Calculated properties

| Compound | System | Method | Shortest bond distance around Y at the energetically preferred domain-wall site [Å] | Y Bader charge at the energetically favoured wall site [e] | Shortest yttrium bond in the energetically preferred domain [Å] | Y Bader charge in the more stable domain [e] |
|---|---|---|---|---|---|---|
| Y in place of Hf at the 180° domain wall on (100) in polar orthorhombic (Pca21) Hf0.5Zr0.5O2 | with the tetragonal pattern kept and the polar layers in register, cations ordered in planes that alternate along c, charge -1, defect at (0, 0, 0) of the non-polar parent's cell, one defect per 51 Å² of wall | r²SCAN+rVV10 | 2.16 | 2.25 | 2.15 | 2.24 |